An O atom (bonded to 1 In, 1 Ga and 2 Zn; to 1 In and 2 Zn without the defect; 3.51 Å from the defect) at an O vacancy holding two H (charge +2; as one H on metal and a hydroxyl; the missing O was bonded to 1 Ga and 3 Zn; nearest metals Zn at 1.9 Å, Zn at 2.0 Å, Zn at 2.3 Å, Ga at 3.1 Å and Zn at 3.4 Å) in amorphous phase of In-Ga-Zn-O with 2:1:3 cation stoichiometry was studied in HSE06 on r2SCAN geometries (remark: such values missed their lab check; a learned potential made the glass), where its electric quadrupole coupling constant C_Q of the O-17 nucleus equals -2.18 MHz.
Within r²SCAN, missing O atom near the interface of an Al$_2$O$_3$ film on Ge(001) (0.6 Å into amorphous Al$_2$O$_3$ from interface 2, the lower Ge(001) face against Al$_2$O$_3$, site bonded to 1 Al + 2 Ge) (remark: one site in one model; a metastable level in HSE06; includes a wider rearrangement of the stack; not converged with the cell's size; the same calculation in HSE06 missed its lab check) is found to have a trap energy E$_T$ − E$_V$ for the -1/-2 transition, referenced to the Ge valence band of 0.01 eV.
Substitutional Mn on the La site in hexagonal lanthanum oxide (P$\bar{3}$m1) (charge 0, spin 2, about C1 symmetry, nucleus: La with 7 O at 2.36 to 2.75 Å, 4.03 Å from the atom with the most spin, mean of 2 alike) was studied in DD-PBE0 on HSE06 geometries, where its Voronoi spin population of the atom equals 0.003 electrons.
Within RPBE, the Mo-site vacancy on the Si-terminated (001) surface of C11b MoSi$_2$ (bulk-truncated surface, most stable termination) (remark: not checked against measurements; this ideal face wouldn't be stable in equilibrium; may not be converged with the cell's size) is found to have an E$_f$^eff at 300 °C (relative to stoichiometric bulk) of 0.16 eV.
the decomposition of surface-bound H$_2$O to surface-bound OH and H on Si-terminated PtSi(011) (b < a < c) bearing an Si precoverage of 15.8 per nm² (surface cell area 1.58 nm²) was studied in r2SCAN+rVV10//rev-vdW-DF2 (remark: the same calculation in rev-vdW-DF2 missed its lab check on clean surfaces' barriers; the surface itself rearranges; the search may have missed a lower arrangement of the layer), where its transition-state energy relative to the adsorbed reactant equals 0.06 eV, its transition-state energy referenced to the vapour-phase reactant equals -0.24 eV and its ΔΔE_TS (covered − clean, each vs. gas phase) equals 0.16 eV.
gaseous SbCl3(py) (name: trichloro(pyridine)antimony) was studied in binary-encounter-Bethe (BEB) theory on Hartree-Fock orbitals with an ωB97M-V threshold (remark: not checked against measurements), where its 10 eV total electron ionisation (EI) cross-section equals 0.112 Å², its 12 eV total electron ionisation (EI) cross-section equals 0.872 Å², its 15 eV total electron ionisation (EI) cross-section equals 3.78 Å², its 20 eV total electron ionisation (EI) cross-section equals 9.36 Å², its 30 eV total electron ionisation (EI) cross-section equals 17.3 Å² and its 50 eV total electron ionisation (EI) cross-section equals 23.7 Å².
Within PBEsol on HSE06 geometries, the complex formed by substitutional C on the O site and substitutional Ti on the Hf site in ordered Hf$_{0.5}$Zr$_{0.5}$O$_2$ (Pc) (polar orthorhombic phase, alternating Hf/Zr (001) layers, charge state -1, S = 1/2, O site coordinated by 2 Hf and 1 Zr (average distance 2.11 Å), approximately C1 symmetry) (remark: this charge is never the stable one) is found to have a total spin population on the C atoms of 0.60 electrons, a total spin population on the Hf atoms of 0.01 electrons, a total spin population on the O atoms of 0.24 electrons, a total spin population on the Ti atoms of 0.12 electrons and a total spin population on the Zr atoms of 0.03 electrons.
Within HSE, the complex formed by substitutional Ge on the Zr site and substitutional Nb on the Zr site in monoclinic zirconia (P2$_1$/c) (charge 0, spin 1/2, about C1 symmetry, nucleus: Nb with 7 O at 1.94 to 2.30 Å, part of the defect, 3.88 Å from the atom with the most spin) (remark: transition-metal guests' couplings missed their lab check; this charge is never the stable one) is found to have a ⁹³Nb Fermi contact hyperfine coupling a$_{iso}$ of -8.79 MHz and a dipolar ⁹³Nb hyperfine coupling T (A∥ = A$_{iso}$ + 2T) of 1.81 MHz.
Within harmonic transition-state theory on optB88-vdW//rev-vdW-DF2, HCOOH* dissociating to HCO* + OH* on Rh(111) carrying 1.3 preadsorbed (Cp) per square nanometre (surface cell area 1.57 nm²) (remark: the same calculation in rev-vdW-DF2 missed its lab check on clean surfaces' barriers) is found to have a log10(k$_f$/s⁻¹) at 200 °C of 9.4, a log10(k$_f$/s⁻¹) at 300 °C of 9.8, a log10(k$_f$/s⁻¹) at 400 °C of 10.1 and a log10 k$_b$ (s⁻¹ per site, unit coverages) at 300 °C of 8.7.
a parallel bilayer of CdI2 in AbC CaB stacking (registry given bottom first, anions in caps) was studied in LDA (remark: not checked against measurements), where its interlayer sliding energy measured from the AbC AbC registry equals 66.95 meV per unit cell and its vertical separation between the closest atomic planes of neighboring layers equals 4.077 Å.
Li diffusing interstitially in HfB$_2$ (hafnium diboride) (P6/mmm) was studied in r²SCAN, where its Q$_B$(Li, TS) from Bader charge analysis equals 0.74 e, its μ(Li) at the transition state equals 0 μB, its transition-state relaxation volume equals 9.4 Å^3, its shortest Li–Hf separation in the transition-state geometry equals 1.90 Å and its shortest Li–B separation in the transition-state geometry equals 2.00 Å.
An O atom (bonded to 2 Ga and 1 Zn; 3.50 Å from the defect) at interstitial H (charge -1; as H on metal; nearest metals Zn at 1.7 Å, Ga at 1.7 Å, Zn at 2.5 Å, Ga at 2.9 Å and Ga at 3.1 Å) in amorphous Ga-Zn oxide (Ga:Zn = 5:1) was studied in LAK on r2SCAN geometries (remark: such values missed their lab check; a learned potential made the glass; usually not the lowest form at this charge), where its electric quadrupole coupling constant C_Q of the O-17 nucleus equals -5.06 MHz.
Within r2SCAN+rVV10, one Ar atom in a-MgSiO$_3$ (lowest-energy interstitial site of one cell, centre 2.3 Å from the nearest pristine host atom, shortest contact with the host Ar···O 2.86 Å, static configuration) (remark: a learned potential made the glass; bonds of the glass change) is found to have a Bader topological charge of Ar of -0.03 e, a largest shift in position of a host atom of 0.56 Å and a glass deformation energy E$_{def}$ of 0.22 eV.
A loss peak (mostly the Si-H stretch of SiH3 bonded to O; the lower in wavenumber of 2 such) in the infrared difference spectrum (after less before, reacting groups only, field normal to the surface, 20 cm-1 line width) of the step O-SiH3* + H2O → O-SiH2(OH)* + H2 (earlier: SiH3(NiPr2) binds at O-H and loses NiPr2 as HNiPr2) on amorphous InGaZnO$_4$ with 6.9 OH/nm² (cell area 1.2 nm²) was studied in r2SCAN+rVV10 (remark: not checked against measurements; one small patch, and a learned potential made the glass; the product may have lower forms), where its decrease in IR intensity per cell (single-line equivalent, matched by peak height) equals 30 km/mol.
The reaction NH2(g) + H* → NH3(g) (abstraction by a radical) at a surface Si atom on H-covered 3C-SiC(001)-2×1 (1.52 nm² cell) was studied in r2SCAN+rVV10 (remark: an electron probably moves on adsorption; other bonds change too; the surface has already gained unpaired spins), where its ZPE correction to the activation barrier, relative to the adsorbed state equals -0.24 eV and its zero-point vibrational energy (ZPVE) correction to the adsorption energy of the reactant before it reacts equals 0.27 eV.
Within r2SCAN+rVV10, GaN(0001), with NH2 on three in four of the top Ga atoms and NH3 on the rest, after adsorbing 5.7 HCl per nm² (1.05 nm² cell) (remark: a rebuilt layer, which a real surface needn't reach; the polar slab has an unscreened field) is found to have a valence band maximum of the slab's upper half relative to vacuum of -6.16 eV and a conduction band minimum of the slab's upper half relative to vacuum of -2.94 eV.
Within r2SCAN on r2SCAN+rVV10 geometries, a free-standing (011) film of 8 cation layers cut from polar orthorhombic (Pca21) HfO2 (polar axis c, with 1 × (O replaced by NH) on each face per 37 Å² cell) (remark: not checked against measurements; includes the effect of the field from its faces' net charge; the bare film is only metastable; it may have no barrier to the lower form; only metastable) is found to have a ΔE$_{rxn}$ of the bare slab with NH$_3$, evolving H$_2$O, per O exchanged for NH (negative if exothermic) of 1.088 eV.
diffusion of the pair of substitutional Ru and a vacancy on Ni sites along the (011) twin boundary in MnP-type NiSi was studied in RPBE (remark: not checked against measurements), where its segregation energy relative to the same defect in bulk NiSi (negative = favourable) equals -0.26 eV.
The complex formed by substitutional Sc on the Mg site and substitutional Sc on the Mg site in MgO (magnesium oxide) (Fm$\bar{3}$m) (charge +1, spin 1/2, about D2h symmetry, nucleus: O with 5 Mg at 2.09 to 2.13 Å and 1 Sc at 2.17 Å, 2.17 Å from the atom with the most spin, mean of 4 alike) was studied in r2SCAN on HSE06 geometries (remark: in a test radical the isotropic part was over 25% off the all-electron value), where its ¹⁷O A$_{iso}$ equals -1.40 MHz and its ¹⁷O anisotropic HFCC A$_{aniso}$ (A∥ = A$_{iso}$ + 2A_aniso) equals -1.89 MHz.
The removal of one surface atom as Pd(g) on F/Pd(111) with 22.9 F atoms nm⁻² adsorbed on the originally clean surface (0.79 nm² surface cell) was studied in r2SCAN+rVV10 (remark: not checked against measurements; a rebuilt layer, which a real surface needn't reach; an upper bound; r2SCAN+rVV10's magnetism here may be an artefact), where its E$_{removal}$ (easiest site found, any ligands from the surface) equals 4.51 eV.
Within harmonic transition-state theory on RPBE//rev-vdW-DF2, the reaction CH3CH(CH3)OH* → CH3CH(CH2)OH* + H* on Ir(111) precovered with 1.9 hfac per nm² (1.61 nm² cell, hfac: hexafluoroacetylacetonate) (remark: any barrier to entering the layer is left out; may be too fast, as any rise to the separated fragments isn't counted) is found to have a log₁₀ of the reaction probability per gas-surface collision at 300 °C, without blocking by the layer of -18.0.
Within GGA-PBEsol, Pd-segregated Mo(110)/Ru(0001) coincidence interface (A = 1.05 nm² per solute, coincidence lattice of 15:16 surface meshes, azimuthal rotation 24.7°, Ru strained by 3% and 0.9%) (remark: the same calculation in r2SCAN missed its lab check; an idealized interface, with no sites tried inside the Ru) is found to have a Δ(2γ_int) per solute atom in the Rice-Wang model, solute on the Mo fracture surface (negative = embrittling) of -0.42 eV.
Within GGA-PBEsol, the band of the symmetric C-H stretch of CH3 bonded to O (2 modes per cell) at the reacting site after the step Si-H* + SiPh(OMe)3 → Si-SiPh(OMe)2* + MeOH on Si(100)-(2×1), with one H on each dimer atom (1.2 nm² cell) (remark: the product may have lower forms) is found to have an intensity-weighted mean harmonic frequency of 2886 1/cm.
The bound S–vacancy pair, with the vacancy on the Si site, in Ti$_5$Si$_3$ (pentatitanium trisilicide) (P6$_3$/mcm) (sulfur with 9 Ti and 2 Si in its coordination shell) was studied in PBEsol on rescaled r2SCAN geometries (remark: not checked against measurements), where its binding energy E$_b$ between the vacancy and the S interstitial (zero-point vibrations omitted, positive if binding is favourable) equals 1.73 eV and its zero-point-corrected vacancy binding energy E$_{bind}$ of interstitial S (ZPE from r2SCAN, positive when binding is favorable) equals 1.74 eV.
Within HSE06 on r2SCAN geometries, an In atom (bonded to 5 O at 2.05 to 2.30 Å) in amorphous indium zinc oxide with an atomic In:Zn ratio of 5:1 (undefected host, quenched structure no. 6) (remark: such values missed their lab check, which had only other elements; a learned potential made the glass) is found to have a ¹¹⁵In quadrupolar coupling constant C_Q of -259 MHz.
The complex formed by substitutional Si and substitutional Si in diamond-cubic germanium (at the measured lattice, charge 0, D3d symmetry, local vibrational mode: the 3rd highest of 3, shared by the defect's Si and Si, 2-fold degenerate) was studied in HSE, where its vibrational wavenumber in the harmonic approximation using a cell with 64 sites and a single k point equals 364 1/cm.
Within GGA-PBEsol, a supported Bi_5 cluster on bare TiC(100) (lowest-lying isomer found, unreacted with the support) (remark: the same calculation in r2SCAN+rVV10 missed its lab check; a larger cell may hold a lower, longer shape) is found to have a binding energy per atom relative to isolated adatoms (positive = bound) of 0.55 eV, an energy required to detach a single atom from the cluster onto the bare surface as an isolated adatom of 0.50 eV, a binding energy per atom relative to free atoms (positive = bound) of 3.21 eV and an E_3 + E_2 − E$_N$ (adsorbed clusters, N the total number of atoms) of 0.18 eV.
the decomposition of surface-bound SiH$_4$ to surface-bound SiH$_3$ and H on Ru(0001) with 11.8 coadsorbed F atoms per nm² (surface cell area 1.02 nm²) was studied in RPBE//rev-vdW-DF2 (remark: not checked against measurements; an adsorbed state may be short-lived), where its energy change of the surface reaction, each species adsorbed on its own equals -0.15 eV.
Within r²SCAN, a Pd interstitial defect in cubic strontium titanate (remark: this charge state isn't settled) is found to have a palladium Bader net charge at a total defect charge of +4 of 0.93 e.
Within LDA on r2SCAN+rVV10 geometries, a free-standing (111) film of 6 cation layers cut from monoclinic (P21/c) HfO2 (bare, doped with 1 Ti for Hf per 49 Å² cell, dopants in the outermost cation layer) (remark: the same calculation in r2SCAN+rVV10 missed its lab check) is found to have an E$_{seg}$ (vs. middle of the film, negative = favorable) of -0.303 eV per Ti.
Within HSE, an N vacancy with added O near the interface of Si$_3$N$_4$ on the polar faces of Al$_{0.25}$Ga$_{0.75}$N (3.9 Å into Al$_{0.25}$Ga$_{0.75}$N from its metal-face (0001) plane, which forms interface 1 with Si$_3$N$_4$) (remark: one site in one model; one charge is only metastable; this method missed its lab check) is found to have a (+1/0) charge transition level above the VBM of Al$_{0.25}$Ga$_{0.75}$N of 3.86 eV, a (+1/-1) charge transition level above the VBM of Al$_{0.25}$Ga$_{0.75}$N of 3.82 eV and a (0/-1) charge transition level above the VBM of Al$_{0.25}$Ga$_{0.75}$N of 3.78 eV.
Tc on Ge's site in rutile GeO2 (P42/mnm) (charge +1, spin 1, about C2h symmetry, nucleus: Ge with 6 O at 1.85 to 1.91 Å, 2.93 Å from the atom with the most spin, mean of 2 alike) was studied in r2SCAN on HSE06 geometries (remark: the ground state is unsure), where its ⁷³Ge NQCC (eQV_zz/h) equals 14.4 MHz and its Voronoi spin population of the atom equals 0.015 electrons.